First-principles data

Calculations on a neutral Ir vacancy (site 1 of 3) in La2Ir4CoAs3 (space group P-4m2) (30-atom cell) with r2SCAN+rVV10 yield a density of states within about 0.4 eV of the Fermi energy of 0.445 states/eV per atom, a spin polarization P close to the Fermi level of -13.95 %, a net magnetic moment of the simulation cell (spin only) of 7.631 μ_B and a largest local magnetic moment (spin contribution) of 2.161 μ_B.